First-principles data

Calculations on Cu3Sn [P6_3/mmc] (r²SCAN geometry) with LAK yield a mean Fermi velocity of 10.9 ×10⁵ m/s.
Calculations on Lu3Pd2Ga9 [Immm] (r²SCAN geometry, a < b < c setting) with LAK + Boltzmann transport with a constant relaxation time (remark: the same calculation in r2SCAN missed its lab check on Hall coefficients for a constant mean free path; a component's sign depends on the scattering that is assumed) yield an ordinary weak-field Hall coefficient at 295 K (negative if electron-like) (field along a) of 8.18 ×10⁻¹⁰ m³/C, an ordinary weak-field Hall coefficient at 295 K (negative if electron-like) (field along b) of 6.11 ×10⁻¹⁰ m³/C, an ordinary weak-field Hall coefficient at 295 K (negative if electron-like) (field along c) of 4.64 ×10⁻¹⁰ m³/C and an ordinary weak-field Hall coefficient at 295 K (negative if electron-like) (averaged over directions) of 6.31 ×10⁻¹⁰ m³/C.
With r2SCAN + transition-state theory with r2SCAN vibrations, we obtain for ZrSi (zirconium monosilicide) [Cmcm] (off-stoichiometric, +0.2 at.% Si) (remark: this method missed its lab check on diffusion in compounds; a lower path may exist) a Arrhenius activation energy at 300 °C of the net-transport (not tracer) diffusivity of whole formula units (along a) of 3.97 eV, a log10 of the net-transport (not tracer) diffusivity of whole formula units in cm²/s at 100 °C (along a) of -56.9, a log10 of the net-transport (not tracer) diffusivity of whole formula units in cm²/s at 300 °C (along a) of -38.1, a log10 of the net-transport (not tracer) diffusivity of whole formula units in cm²/s at 400 °C (along a) of -32.9, a prefactor of the net-transport (not tracer) diffusivity of whole formula units (along a) of 0.0006 cm²/s and an activation volume of the net-transport (not tracer) diffusivity of whole formula units (along a) of 1.19 atomic volumes.
Calculations on Ni replacing Au at the peak of the γ-surface path for a 1/6[11-2] displacement on (111) in Au (gold) [Fm-3m] with RPBE on r2SCAN geometries (remark: not checked against measurements) yield a segregation energy (on the site nearest the fault plane, negative if bound) of 0.073 eV and a segregation energy (on the lowest site near the fault, negative if bound) of 0.004 eV.
With r2SCAN+rVV10, we obtain for a zinc interstitial in wurtzite cadmium monosulfide [P6_3mc] (remark: a lower state may be missing) a unpaired electrons (charge +2) of 0.0, a unpaired electrons (charge +1) of 1 and a unpaired electrons (charge 0) of 0.0.
With r2SCAN, we obtain for a Ga atom (with a share of the trapped electrons; neighbours O at 1.88, 1.92 and 1.93 Å; nearest metal Ga at 2.57 Å; 1.58 Å from the defect) at an O vacancy (charge 0; the missing O was bonded to 3 Ga; nearest metals Ga at 1.6 Å, Ga at 1.7 Å, Ga at 2.4 Å, Ga at 2.8 Å and Zn at 3.1 Å) in amorphous oxide of Ga and Zn in the atomic ratio 2:1 (remark: such values missed their lab check; a learned potential made the glass; includes a lasting rearrangement of the glass) a quadrupole coupling C_Q of ⁷¹Ga of -13.6 MHz and a field-gradient asymmetry η of 0.23.
Calculations on the 12 O atoms (those within 4 Å of the defect) at interstitial H (charge -1; as H on metal; nearest metals In at 1.9 Å, In at 2.0 Å, Ga at 2.8 Å, Ga at 3.0 Å and In at 3.3 Å) in amorphous In-Ga-Zn-O (In:Ga:Zn = 2:2:1) with r2SCAN (remark: not checked against measurements; a learned potential made the glass; usually not the lowest form at this charge; without the cell's charged background, about 0.2 eV higher per unit of positive charge) yield a mean initial-state O 1s binding-energy shift (relative to the same atoms without the defect) of -0.09 eV.
With PBEsol, we obtain for w-ZnO:Mg with Mg at 50% of cation sites (unstressed, disorder represented by a single Zn24Mg24O48 quasirandom cell) (remark: not checked against measurements) a lattice constant a of 3.255 Å and a lattice constant c of 5.155 Å.
Calculations on the Σ67 (337)[1-10] symmetric tilt grain boundary in diamond-cubic Ge with r2SCAN (remark: not checked against measurements; a lower structure may exist; may depend on the cell's size) yield a work of separation of 1.68 J/m².
Calculations on F on O's site in amorphous In-Ga-Zn oxide (In:Ga:Zn = 5:1:6) with r2SCAN (remark: a learned potential made the glass; not checked against measurements; some sites trap no further electrons; some of its traps are shallow in r2SCAN, and may ionise in a larger cell) yield a standard deviation over sites of the transition level (+1/-1) of 0.29 eV.
With ωB97M-V/C-PCM//B3LYP-D4, we obtain for the reaction CH3C(O)OOH + Si(OH)(SiH3)2(OSiH3) → CH3COOH + Si(OH)(SiH3)(OSiH3)2 in aqueous solution (solutes in molecular (undissociated) form, 1 M in pure water, implicit solvation only) (remark: checked against only a few measurements) a Gibbs energy of reaction at 25 °C of -549.5 kJ/mol.
With r2SCAN, we obtain for an O atom (bonded to 2 Ga and 1 Zn; 3.94 Å from the defect) at an O vacancy holding two H (charge 0; as two H on metals; the missing O was bonded to 1 In, 1 Ga and 1 Zn; nearest metals Ga at 2.2 Å, Zn at 2.2 Å, In at 2.3 Å, Zn at 3.3 Å and Zn at 3.5 Å) in amorphous In-Ga-Zn-O (In:Ga:Zn = 1:3:6) (remark: such values missed their lab check; a learned potential made the glass) a quadrupole coupling C_Q of ¹⁷O of 5.76 MHz and a field-gradient asymmetry η of 0.58.
Calculations on the gas-phase reaction InMe2(dmp) + HF → InMeF(dmp) + CH4 (dmp: 3-dimethylaminopropyl) with transition-state theory on PBE0-D3(BJ) (remark: not checked against measurements; the barrier from the reactants' complex may be much higher) yield a log10 of the rate per molecule in s⁻¹ under 100 Pa of the co-reactant (200 °C) of 1.2, a log10 of the rate per molecule in s⁻¹ under 100 Pa of the co-reactant (300 °C) of 1.4 and a log10 of the rate per molecule in s⁻¹ under 100 Pa of the co-reactant (400 °C) of 1.6.
Calculations on CNH2 adsorbed on Ru(0001) with r2SCAN+rVV10//rev-vdW-DF2 (remark: the same calculation in rev-vdW-DF2 missed its lab check) yield a formation energy (against CH4(g), NH3(g) and H2(g)) of 0.50 eV.
With r2SCAN+rVV10, we obtain for polar o-ZrO2 with 6.25% of the cations replaced by Y and 1.56% of the O sites left vacant as compensation ((001)-oriented film at 0% epitaxial strain, biaxial, one Zr30Y2O63 special quasirandom structure, uniform switching in which polar layers become spacers and vice versa) (remark: not checked against measurements) a switching barrier of 34.1 meV per formula unit, an energy of the reversed state relative to the start, with the dopants left in place of 16.5 meV per formula unit and a spontaneous polarization (half the charge switched along c) of 47.6 μC/cm².
Calculations on gaseous ZnH(tBu) (name: (tert-butyl)hydridozinc) with ωB97M-V//ωB97X-D3(BJ) yield a C 2p share of the orbital emptied by vertical ionization of 54 %, a H 1s share of the orbital emptied by vertical ionization of 35 %, a share of the orbital emptied by vertical ionization that lies outside the free atoms' occupied shells of 4 % and a root-mean-square radius of the orbital emptied by vertical ionization of 2.0 Å.
Calculations on F on C's site next to a vacancy of Si in 4H-SiC [P63mc] (on the hexagonal site of C and the quasi-cubic site of Si, net spin 1 μB at charge 0 and 0 μB at charge -1) with DD-r2SCAN (remark: such values missed their lab check) yield a vertical emission energy if radiative (electron capture at charge 0) of 0.87 eV, a vertical photoionization energy (electron release from charge -1) of 1.67 eV, a vertical emission energy if radiative (hole capture at charge -1) of 1.83 eV and a vertical photoionization energy (hole release from charge 0) of 2.64 eV.
With HSE06 at r2SCAN's lattice, we obtain for the fluorine–platinum complex (F(i)–Pt(Si)) in c-elemental silicon (charge +1, Cs but nearly C3v symmetry, local vibrational mode: the only one found about its light atoms, mainly a stretch of Si-F) (remark: further local modes may be missing) a harmonic wavenumber (64-site cell, one k-point) of 815 cm-1.
Calculations on a Si atom (bonded to 4 O at 1.58 to 1.62 Å; 3.8 Å from the defect's centre; 3.3 Å into the amorphous SiO2 from the interface) at interstitial C (charge +2; 3.9 Å into the amorphous SiO2 from the interface) in a stack of SiO2 on 4H-SiC(11-20) with r2SCAN ΔSCF on HSE06 geometries (remark: atoms' shifts narrowly missed their lab check; one small model of the interface; includes a wider rearrangement of the stack; not converged with the cell's size; the frozen core made Si's shifts 12% too large in test molecules; includes this model's interface dipole) yield a core-level Si 2p binding-energy shift (relative to the mean line inside the 4H-SiC without the defect) of 2.67 eV.
Calculations on an indium vacancy defect in zinc blende indium monophosphide (lowest formation energy configuration for each q) with DD-r2SCAN yield a transition level above valence band (-2/-3) of 0.97 eV, a pressure coefficient of the transition level's height above the valence band (-2/-3) of -20 meV/GPa and a pressure coefficient of the transition level's depth below the conduction band (-2/-3) of 108 meV/GPa.
Calculations on orthorhombic Pca2_1 Hf0.5Zr0.5O2 doped with Si on 6.25% of the cation sites, with uncompensated vacancies on 1.56% of the O sites (zero external stress, one Hf15Zr15Si2O63 SQS supercell, one domain, index 1 for the long axis and 3 for the polar axis, pointing along P relative to fluorite) with HSE06 (remark: not checked against measurements; the polar phase is strongly distorted; uncertain, as one strain is very soft) yield a piezoelectric constant d33 of -14.0 pm/V, a piezoelectric constant d31 of -22.4 pm/V, a piezoelectric constant d32 of -3.9 pm/V, a piezoelectric constant d15 of -105.4 pm/V and a piezoelectric constant d24 of 5.7 pm/V.
With RPBE, we obtain for Ni2ScAl [Fm-3m] (remark: not checked against measurements) a Fermi surface area summed over both spins of 33.5 Å⁻², a mean Fermi velocity of 5.06 ×10⁵ m/s and a density of states at the Fermi level of 0.598 states/(eV atom).
With collision-limit rate theory on ωB97M-V//ωB97X-D3(BJ), we obtain for the gas-phase ligand exchange Hf(CH3O)4 + BH3 → HfH(CH3O)3 + BH2OCH3 (remark: not checked against measurements; no saddle was found, and the real rate may be far lower; the pair may be trapped as a complex) a log10 of an upper bound on the rate constant in cm³ molecule⁻¹ s⁻¹ (100 °C, high-pressure limit) of -9.3, a log10 of an upper bound on the rate constant in cm³ molecule⁻¹ s⁻¹ (200 °C, high-pressure limit) of -9.2, a log10 of an upper bound on the rate constant in cm³ molecule⁻¹ s⁻¹ (300 °C, high-pressure limit) of -9.2 and a log10 of an upper bound on the rate constant in cm³ molecule⁻¹ s⁻¹ (400 °C, high-pressure limit) of -9.1.
With HSE06 (partly with r2SCAN force constants) + T-matrix and Boltzmann transport, we obtain for tantalum on the boron site in c-boron nitride (defects of charge +2 at 1 × 10²⁰ cm⁻³, no scattering by free electrons or holes) (remark: the same calculation in r2SCAN missed its lab check on dopants that give free carriers; the defect's scattering is probably a little low; from a small supercell, whose images affect the defect strongly) a reduction of the lattice thermal conductivity at 300 K of 72 % and an added thermal resistivity at 300 K of 2.8 m K/kW.